Calculated properties

At the r2SCAN level, a Zn atom (bonded to 3 O and 1 H; to 4 O without the defect; 1.69 Å from the defect) at an O vacancy holding one H (charge +1; as H on metal; the missing O was bonded to 2 Ga and 2 Zn; nearest metals Zn at 1.6 Å, Zn at 2.2 Å, Ga at 2.3 Å, Ga at 2.6 Å and Ga at 3.5 Å) in non-crystalline InGaZnO4 formed by cooling at 3 kelvin per picosecond (remark: not checked against measurements; a learned potential made the glass; without the cell's charged background, about 0.2 eV higher per unit of positive charge; with the core hole its sign may differ) shows an initial-state Zn 1s core-level binding energy shift relative to the Zn average in the defect-free film of 0.15 eV and a change in the atom's initial-state Zn 1s binding energy on introducing the defect of 0.22 eV.